With HSE06 ΔSCF on r²SCAN geometries, we obtain for a Zn atom (neighbours O at 1.92, 2.06 and 2.19 Å; H at 1.65 Å; nearest metal Ga at 2.68 Å; 1.65 Å from the defect) at an O vacancy with one H 2.8 Å away (charge -1; as H on metal; the missing O was bonded to 2 Ga and 1 Zn; the metals nearest to the vacant site are Ga at 1.5 Å, Zn at 1.9 Å, Ga at 2.1 Å, Zn at 3.3 Å and Ga at 3.4 Å) in amorphous Ga-Zn oxide (Ga:Zn = 1:1) (remark: not checked against measurements; a learned potential made the glass; metals trap two of the electrons; without the cell's charged background, about 0.2 eV higher per unit of positive charge) a Zn 2p chemical shift in binding energy, referenced to the average of all Zn sites in the defect-free film of 0.35 eV.